First-principles data

Al2SiO5/GaN(0001) interface, Ga atom (bonded to 3 N at 1.89 to 1.91 Å and 1 Cl at 2.40 Å; bonded to the added Cl; 1.2 Å into the GaN from the interface at the Ga face (0001) of GaN) at a Ga dangling bond (backed by three N) with added Cl (charge +2; at the interface at the Ga face (0001) of GaN) in a stack by HSE06 ΔSCF (remark: atoms' shifts narrowly missed their lab check; one small model of the interface; includes a wider rearrangement of the stack; atoms move off their sites) => ΔBE(Ga 2p) vs. the interior average of defect-free GaN 1.32 eV
In-Ga-Zn oxide (amorphous, 3:1:2 metal atomic ratio), Ga atom (with a share of the trapped electrons; neighbours O at 1.86, 1.87 and 2.00 Å; nearest metal In at 2.68 Å; 2.76 Å from the defect) at interstitial H (charge -1; as a hydroxyl; nearest metals Zn at 2.6 Å, In at 2.8 Å, Ga at 2.8 Å, In at 2.8 Å and Zn at 2.9 Å) by HSE06 ΔSCF on r²SCAN geometries (remark: not checked against measurements; a learned potential made the glass; it may ionize in a larger cell; metals trap two of the electrons, and in HSE06 such forms are almost never as stable as charge +1; without the cell's charged background, about 0.2 eV higher per unit of positive charge) => gallium 2p core-level binding energy minus its mean value in the film without defects -0.98 eV
zinc-blende GaP (space group F-43m), Cd on Ga's site next to N on P's site, charge -1, atom: Ga with 1 N at 1.99 Å and 3 P at 2.39 to 2.42 Å, 2.0 Å from the defect by PBEsol ΔSCF on r²SCAN geometries (remark: such values missed their lab check, which had only other elements; one k-point can split like atoms by about 0.3 eV) => Ga 2p core-level shift (CLS) referenced to the ideal bulk crystal -0.16 eV
Al2O3/Al0.25Ga0.75N(0001) interface, Ga atom (bonded to 3 N at 1.94 to 1.97 Å and 1 S at 2.27 Å; bonded to the added S; 1.5 Å into the Al0.25Ga0.75N from the interface at the N face (000-1) of Al0.25Ga0.75N) at an N dangling bond (backed by three Ga) with S in place of the N (charge 0; 0.5 Å into the Al0.25Ga0.75N from the interface at the N face (000-1) of Al0.25Ga0.75N) in a stack by HSE06 ΔSCF (remark: atoms' shifts narrowly missed their lab check; one small model of the interface; the glass has partly ordered) => ΔBE(Ga 2p) vs. the interior average of defect-free Al0.25Ga0.75N 0.32 eV
SiO2 on polar GaN surfaces, Ga atom (bonded to 3 N at 1.93 to 1.94 Å; 1.9 Å from the defect's centre; 3.4 Å into the GaN from the interface at the Ga face (0001) of GaN) at an N vacancy (charge +1; 3.9 Å into the GaN from the interface at the Ga face (0001) of GaN) in a stack by PBEsol ΔSCF on HSE06 geometries (remark: atoms' shifts narrowly missed their lab check; one small model of the interface) => Ga 2p core-level shift (CLS) referenced to the same atom in the defect-free cell 0.49 eV, initial-state Ga 2p binding energy shift relative to the same atom in the defect-free structure 0.90 eV, screening part of the defect-induced Ga 2p core-level shift (same atom, with vs. without the defect) -0.41 eV
Si3N4 on the polar faces of Al0.25Ga0.75N, Ga atom (bonded to 3 N at 1.95 to 2.07 Å and 1 Si at 2.40 Å; 1.8 Å from the defect's centre; 0.6 Å into the Al0.25Ga0.75N from the interface at the metal face (0001) of Al0.25Ga0.75N) at an N vacancy (charge -1; 1.2 Å into the amorphous Si3N4 from the interface at the metal face (0001) of Al0.25Ga0.75N) in a stack by PBEsol ΔSCF on HSE06 geometries (remark: atoms' shifts narrowly missed their lab check; one small model of the interface) => ΔBE(Ga 2p) vs. the interior average of defect-free Al0.25Ga0.75N -0.66 eV, Ga 2p initial-state shift with respect to the average binding energy in the interior of the Al0.25Ga0.75N without the defect -0.36 eV, Ga 2p core-level shift due to final-state screening, measured from the interior average of the Al0.25Ga0.75N with the defect absent -0.30 eV
Al0.25Ga0.75N grown pseudomorphically on GaN(0001), Ga atom (bonded to 3 N at 1.97 to 2.08 Å and 1 Ga at 2.67 Å; 1.8 Å from the defect's centre; 3.5 Å into the GaN from the interface at the Ga face (0001) of GaN) at an N vacancy (charge -1; 4.2 Å into the GaN from the interface at the Ga face (0001) of GaN) in a stack by PBEsol ΔSCF on HSE06 geometries (remark: atoms' shifts narrowly missed their lab check; one small model of the interface; the alloy is an ordered stand-in) => ΔBE(Ga 2p) vs. the interior average of defect-free GaN -0.77 eV, Ga 2p initial-state shift with respect to the average binding energy in the interior of the GaN without the defect -0.27 eV, Ga 2p core-level shift due to final-state screening, measured from the interior average of the GaN with the defect absent -0.50 eV
In-Ga-Zn oxide (amorphous, 10:1:1 metal atomic ratio), random atom, free of defects by r²SCAN ΔSCF (remark: not checked against measurements; a learned potential made the glass) => Ga 2p XPS binding-energy shift from the element's mean in the defect-free film (14-site average) 0.02 eV, minimum ΔEB(Ga 2p) over 14 sites, referenced to the mean for Ga in the defect-free film -0.33 eV, Ga 2p BE shift vs. the defect-free film's Ga mean (highest of 14 sites) 0.45 eV, 1-sigma scatter of the gallium 2p core-electron binding energy shift (ΔCEBE) across 14 sites 0.20 eV, Ga 2p XPS binding-energy shift from the element's average in the defect-free film (mean over the 9 sites 4-fold coordinated by O) 0.03 eV, Ga 2p XPS binding-energy shift from the element's average in the defect-free film (mean over the 5 sites 5-fold coordinated by O) 0.00 eV
amorphous In-Ga-Zn oxide (In:Ga:Zn = 3:2:1), Ga atom (with a share of the trapped electrons; neighbours O at 1.85, 1.90 and 1.91 Å; nearest metal Ga at 2.38 Å; 1.56 Å from the defect) at an O vacancy holding one H (charge -1; as H on metal; the missing O was bonded to 2 In and 2 Ga; nearest metals Ga at 1.6 Å, Ga at 1.7 Å, In at 2.5 Å, In at 2.9 Å and In at 3.5 Å) by LAK ΔSCF on r²SCAN geometries (remark: not checked against measurements; a learned potential made the glass; metals trap two of the electrons, and in HSE06 such forms are almost never as stable as charge +1; includes a lasting rearrangement of the glass; without the cell's charged background, about 0.2 eV higher per unit of positive charge) => gallium 2p core-level binding energy minus its mean value in the film without defects -0.63 eV
amorphous oxide of In and Ga in the atomic ratio 1:1, Ga atom (with a share of the trapped electrons; neighbours O at 1.91, 1.92, 2.04 and 2.08 Å; nearest metal Ga at 3.00 Å; 1.52 Å from the defect) at an O vacancy (charge 0; the missing O was bonded to 3 In and 1 Ga; nearest metals Ga at 1.5 Å, In at 2.0 Å, In at 2.4 Å, In at 2.5 Å and Ga at 3.5 Å) by HSE06 ΔSCF on r²SCAN geometries (remark: not checked against measurements; a learned potential made the glass) => gallium 2p core-level binding energy minus its mean value in the film without defects -0.59 eV
amorphous oxide of Ga and Zn in the atomic ratio 5:1, Ga atom (with a share of the trapped electrons; neighbours O at 1.87, 1.89 and 1.95 Å; nearest metal Ga at 2.39 Å; 4.68 Å from the defect) at interstitial H (charge -1; as a hydroxyl; nearest metals Ga at 2.4 Å, Zn at 2.5 Å, Zn at 2.5 Å, Ga at 2.6 Å and Ga at 2.7 Å) by r²SCAN ΔSCF (remark: not checked against measurements; a learned potential made the glass; metals trap two of the electrons; includes a lasting rearrangement of the glass; without the cell's charged background, about 0.2 eV higher per unit of positive charge) => gallium 2p core-level binding energy minus its mean value in the film without defects -0.23 eV
amorphous In-Ga-Zn oxide (In:Ga:Zn = 2:3:1), Ga atom (with a share of the trapped electrons; neighbours O at 1.87, 1.90 and 1.94 Å; nearest metal Ga at 2.44 Å; 1.76 Å from the defect) at an O vacancy (charge 0; the missing O was bonded to 1 In and 2 Ga; nearest metals Ga at 1.7 Å, Ga at 1.8 Å, In at 2.6 Å, In at 3.2 Å and Zn at 3.5 Å) by r²SCAN ΔSCF (remark: not checked against measurements; a learned potential made the glass) => gallium 2p core-level binding energy minus its mean value in the film without defects -0.40 eV
In-Ga-Zn oxide (amorphous, 2:1:2 metal atomic ratio), Ga atom (neighbours O at 1.84, 1.97, 1.99 and 2.19 Å; H at 1.56 Å; nearest metal Ga at 3.07 Å; 1.56 Å from the defect) at an O vacancy with one H 2.9 Å away (charge -1; as H on metal; the missing O was bonded to 2 Ga and 1 Zn; the metals nearest to the vacant site are In at 2.1 Å, In at 2.1 Å, Zn at 2.2 Å, Zn at 3.3 Å and Ga at 3.4 Å) by LAK ΔSCF on r²SCAN geometries (remark: not checked against measurements; a learned potential made the glass; it may ionize in a larger cell; metals trap two of the electrons, and in HSE06 such forms are almost never as stable as charge +1; includes a lasting rearrangement of the glass; without the cell's charged background, about 0.2 eV higher per unit of positive charge) => gallium 2p core-level binding energy minus its mean value in the film without defects 0.06 eV
In-Ga-Zn oxide (amorphous, 1:4:1 metal atomic ratio), Ga atom (neighbours O at 1.83, 1.87 and 1.88 Å; H at 1.60 Å; nearest metal Ga at 3.04 Å; 1.6 Å from the defect) at an O vacancy holding one H (charge -1; as H on metal; the missing O was bonded to 1 In, 1 Ga and 1 Zn; nearest metals Ga at 1.7 Å, In at 2.0 Å, Zn at 2.2 Å, Ga at 3.2 Å and Ga at 3.7 Å) by HSE06 ΔSCF on r²SCAN geometries (remark: not checked against measurements; a learned potential made the glass; metals trap two of the electrons, and in HSE06 such forms are almost never as stable as charge +1; without the cell's charged background, about 0.2 eV higher per unit of positive charge) => gallium 2p core-level binding energy minus its mean value in the film without defects 0.22 eV
amorphous oxide of In and Ga in the atomic ratio 1:5, Ga atom (with a share of the trapped electrons; neighbours O at 1.81, 1.89 and 1.91 Å; nearest metal In at 2.48 Å; 2.23 Å from the defect) at an O vacancy holding one H (charge -1; as H on metal; the missing O was bonded to 1 In and 2 Ga; nearest metals In at 1.8 Å, Ga at 2.0 Å, Ga at 2.2 Å, Ga at 3.3 Å and Ga at 3.5 Å) by HSE06 ΔSCF on r²SCAN geometries (remark: not checked against measurements; a learned potential made the glass; metals trap two of the electrons, and in HSE06 such forms are almost never as stable as charge +1; without the cell's charged background, about 0.2 eV higher per unit of positive charge) => gallium 2p core-level binding energy minus its mean value in the film without defects -0.54 eV
amorphous Ga-Zn oxide (Ga:Zn = 1:1), Ga atom (neighbours O at 1.86, 1.89, 2.02 and 2.21 Å; H at 1.59 Å; nearest metal Ga at 2.84 Å; 1.59 Å from the defect) at an O vacancy holding two H (charge 0; as two H on metals; the missing O was bonded to 2 Ga and 1 Zn; nearest metals Ga at 1.8 Å, Ga at 2.1 Å, Zn at 2.1 Å, Ga at 3.5 Å and Zn at 3.7 Å) by LAK ΔSCF on r²SCAN geometries (remark: not checked against measurements; a learned potential made the glass) => gallium 2p core-level binding energy minus its mean value in the film without defects 0.33 eV